[r2SCAN-D4//ωB97X-D3(BJ)] gas-phase reaction CoCp(CO)2 + Si(CH3)(OSiH3)3 → Co(CH3)(CO)2 + Si(OSiH3)3(cyclo[CHCHCHCHCH]), second reactant: a molecular model of a methyl; surface modeled: a low-k organosilicate (remark: not checked against measurements): molar reaction enthalpy Δ_rH at T = 298 K = 259.5 kJ mol⁻¹
[RPA@PBEsol//r2SCAN+rVV10] CO adsorbed on amorphous Al2O3 with 7.2 OH per nm², coverage 0.90 per nm², intact (remark: not checked against measurements; one small patch, and a learned potential made the glass; the surface is metastable, as it has a lower form): E_ads (negative for stable adsorption) = -0.17 eV
[PBEsol ΔSCF on r2SCAN+rVV10 geometries] α-cristobalite SiO2(101) surface with 4.9 single silanol groups per nm², I atom (bonded to Zr; one of 4 alike) of intact adsorbed ZrI4, adsorbed at a surface density of 0.61 × 10¹⁴ per cm² (remark: not checked against measurements): I 3d5/2 core-level shift with respect to Zr-bound I in gaseous ZrI4 = -1.11 eV
[r2SCAN + spin-orbit coupling] Pd7P3 (R-3, no. 148), r2SCAN-relaxed structure: (ρ₀λ)_a, constant mean free path = 24.9 ×10⁻¹⁶ Ω m², ρ₀λ product along c (constant mean free path approximation) = 21.8 ×10⁻¹⁶ Ω m², resistivity-mean free path product ρλ in the constant-λ approximation (from the orientationally averaged conductivity) = 23.8 ×10⁻¹⁶ Ω m²
[LAK on r2SCAN geometries] a-In–Ga–Zn–O with cation ratio In:Ga:Zn = 5:1:6, O atom (neighbours In at 2.14 Å (which has 5 O), In at 2.14 Å (5 O), In at 2.20 Å (5 O), Zn at 2.33 Å (4 O); 2.58 Å from the defect) at an O vacancy holding two H (charge 0; as two H on metals; the missing O was bonded to 3 In; nearest metals In at 2.0 Å, In at 2.4 Å, In at 2.5 Å, In at 2.6 Å and In at 3.1 Å) (remark: such values missed their lab check; a learned potential made the glass; includes a lasting rearrangement of the glass): nuclear quadrupole coupling constant C_Q of ¹⁷O = -2.12 MHz, asymmetry η_Q of the quadrupole coupling tensor = 0.35
[HISS] interstitial H near the interface of Si3N4 on the polar faces of GaN, 5.4 Å into the GaN from interface 2, the N face, (000-1), of GaN against Si3N4, bonded to 1 Ga + 1 N at charge +1, bonded to 3 Ga at charge -1 (remark: one site in one model; shallow levels aren't counted): most stable defect charge state with the Fermi energy at the valence-band maximum of GaN = 1 e, stable charge state at the CBM of GaN = -1 e
[GGA-PBEsol] Lu-doped rocksalt Al0.67Sc0.33N with 2.08% of the cation sites substituted, no applied stress, one SQS realization with cell contents Al31Sc16LuN48 (remark: the same calculation in r2SCAN+rVV10 missed its lab check): relative energy (wurtzite phase = 0) = 29.5 meV per formula unit
[r2SCAN+rVV10] SiH2(NHtBu)2 adsorbed on bare CoSi2(111), ending in a Si-Co-Si trilayer, coverage 0.91 per nm², reacted: split into SiC8H21N2 (on Co and Si) and H (on Co and Si), 1 Si-H bond opened (remark: not checked against measurements; other products may be lower): reactive chemisorption energy, gas-phase reference (negative = exothermic) = -2.86 eV